First-principles data

Task: estimate the DFT-PBEsol result for ZnCuTi in P6_3/mmc, No. 194.
Answer: density of states within about 0.2 eV of the Fermi level 0.653 states/eV per atom, Drude plasma energy (mean over directions) 3.887 eV, Drude plasma energy (in the basal plane) 3.370 eV, Drude plasma energy (along c) 4.756 eV, resistivity times mean free path, ρλ (mean over directions) 12.34 10⁻¹⁶ Ω m² and resistivity times mean free path, ρλ (in the basal plane) 15.38 10⁻¹⁶ Ω m²

Q: What does hybrid DFT (HSE06) give for NbO (niobium monoxide) in Pm-3m, No. 221?
A: The density of states within about 0.2 eV of the Fermi level is 0.254 states/eV per atom.

Task: estimate the DFT (LDA) result for Hf2CO in P4/nmm.
Answer: density of states within about 0.2 eV of the Fermi level 0.317 states/eV per atom

Task: estimate the SG4 result for MgPt6Ag in Fm-3m (remark: doubtful).
Answer: density of states within about 0.2 eV of the Fermi level 0.840 states/eV per atom

Q: What does SCAN+rVV10 give for W5Ta3 in Cmmm, No. 65?
A: The density of states within about 0.2 eV of the Fermi level is 0.458 states/eV per atom.

Task: estimate the DFT-PBEsol result for Mo3ZrCN3 in Amm2, No. 38.
Answer: density of states within about 0.2 eV of the Fermi level 0.519 states/eV per atom, shear modulus (Hill average) 106.7 GPa, Young's modulus (Hill average) 286.7 GPa, Poisson's ratio (Hill average) 0.344, longitudinal speed of sound in a polycrystal 7.211 km/s and transverse speed of sound in a polycrystal 3.519 km/s

Q: What does DFT-PBEsol give for ZrHfWO6 in P312, No. 149?
A: The density of states within about 0.2 eV of the Fermi level is 0.757 states/eV per atom.

Q: What does DFT (r2SCAN) give for Au2Ag3 in C2/m?
A: The density of states within about 0.2 eV of the Fermi level is 0.242 states/eV per atom.

Task: estimate the DFT (LDA) result for Nb5Fe in P4/mmm (-0.8% biaxial strain in the (001) plane).
Answer: density of states within about 0.2 eV of the Fermi level 0.948 states/eV per atom, spin polarisation near the Fermi level 2.91 %, largest spin moment on one atom 0.462 μB, energy relative to the unstrained cell 2.119 meV/atom and mean in-plane stress, positive in tension -2.678 GPa

Task: estimate the DFT (LDA) result for Lu3Zr in Pm-3m (on the lattice of Sc3Zr).
Answer: density of states within about 0.2 eV of the Fermi level 0.977 states/eV per atom and mean Fermi velocity 3.764 10⁵ m/s

Q: What does HSEsol give for Al2W in Cmcm, No. 63?
A: The density of states within about 0.2 eV of the Fermi level is 0.172 states/eV per atom.

Task: estimate the DFT (r2SCAN) result for L12 Cu3Pd in Pm-3m, No. 221 (at p = 3 GPa).
Answer: density of states within about 0.2 eV of the Fermi level 0.360 states/eV per atom and mean Fermi velocity 7.371 10⁵ m/s

Task: estimate the hybrid DFT (HSE06) result for SbB4P3As2 in R3m (at 6 GPa).
Answer: density of states within about 0.2 eV of the Fermi level 0.085 states/eV per atom

Q: What does DFT (r2SCAN) give for GaAl2Zr in I4/mmm, No. 139?
A: The density of states within about 0.2 eV of the Fermi level is 0.287 states/eV per atom and the mean Fermi velocity is 7.271 10⁵ m/s.

Q: What does BEEF-vdW give for CuIrLi4 in I422, No. 97?
A: The density of states within about 0.2 eV of the Fermi level is 0.265 states/eV per atom, the Drude plasma energy (mean over directions) is 3.819 eV, the Drude plasma energy (in the basal plane) is 3.007 eV, the Drude plasma energy (along c) is 5.066 eV, the resistivity times mean free path, ρλ (mean over directions) is 22.29 10⁻¹⁶ Ω m² and the resistivity times mean free path, ρλ (in the basal plane) is 30.10 10⁻¹⁶ Ω m².

Q: What does vdW-DF3-opt1 give for ordered GeAs0.25P0.75 in I4mm, No. 107 (at p = 9 GPa)?
A: The density of states within about 0.2 eV of the Fermi level is 0.209 states/eV per atom.

Q: What does WC give for CaLaSi2 in Pmc21?
A: The density of states within about 0.2 eV of the Fermi level is 0.712 states/eV per atom.

Task: estimate the WC result for AlRu2Nb in Fm-3m, No. 225.
Answer: density of states within about 0.2 eV of the Fermi level 0.079 states/eV per atom

Task: estimate the MS2 result for ordered Ba0.75Ca0.25 in Fm-3m, No. 225 (constrained to the Ba3Sr lattice).
Answer: density of states within about 0.2 eV of the Fermi level 1.677 states/eV per atom

Task: estimate the rev-vdW-DF2 result for Cu2GeS2Se in Imm2, No. 44.
Answer: density of states within about 0.2 eV of the Fermi level 0.060 states/eV per atom

Q: What does WC give for Zn4CoMn in P4/mmm, No. 123?
A: The density of states within about 0.2 eV of the Fermi level is 0.551 states/eV per atom, the spin polarisation near the Fermi level is -17.80 % and the largest spin moment on one atom is 2.515 μB.

Task: estimate the LAK result for CuNiHfSi2 in I-4m2, No. 119.
Answer: density of states within about 0.2 eV of the Fermi level 0.240 states/eV per atom

Q: What does hybrid DFT (HSE06) give for CuMgBa in P-6m2, No. 187?
A: The density of states within about 0.2 eV of the Fermi level is 0.567 states/eV per atom and the mean Fermi velocity is 5.839 10⁵ m/s.

Task: estimate the DFT (r2SCAN) result for Au4ScY3 in P4/mmm, No. 123.
Answer: density of states within about 0.2 eV of the Fermi level 0.564 states/eV per atom

Task: estimate the DFT (LDA) result for Ag2Ga2S3Te in P3m1.
Answer: density of states within about 0.2 eV of the Fermi level 0.253 states/eV per atom

Q: What does r²SCAN+SOC give for YCu4Ga2 in I4/mmm (on the lattice of YCu4Al2)?
A: The density of states within about 0.2 eV of the Fermi level is 0.328 states/eV per atom.

Q: What does HSE12s+SOC give for Ag2CuAu3 in C2/m, No. 12 (ε_[010] = +1.5%, uniaxial)?
A: The density of states within about 0.2 eV of the Fermi level is 0.213 states/eV per atom, the energy relative to the unstrained cell is 0.911 meV/atom and the uniaxial stress, positive in tension is 0.732 GPa.

Task: estimate the DFT (LDA) result for ZrHfS3Te in Cm, No. 8 (biaxial ε∥ = -0.75%, (100) plane).
Answer: density of states within about 0.2 eV of the Fermi level 0.131 states/eV per atom

Task: estimate the AM05 result for Cu3YGe in P4mm, No. 99 (constrained to the YPt3Ge lattice).
Answer: density of states within about 0.2 eV of the Fermi level 0.625 states/eV per atom

Q: What does rVV10 give for Ti3S3Se2Te in R3 (at 0.5 GPa)?
A: The density of states within about 0.2 eV of the Fermi level is 0.351 states/eV per atom.

Task: estimate the hybrid DFT (HSE06) result for Ni2PdSn in Cmcm.
Answer: density of states within about 0.2 eV of the Fermi level 0.307 states/eV per atom

Q: What does BEEF-vdW give for Ca4Cu3AuGa2 in Cm (+2% biaxial strain in the (001) plane, other dimensions held)?
A: The density of states within about 0.2 eV of the Fermi level is 0.494 states/eV per atom, the energy relative to the unstrained cell is 5.392 meV/atom and the mean in-plane stress, positive in tension is 1.957 GPa.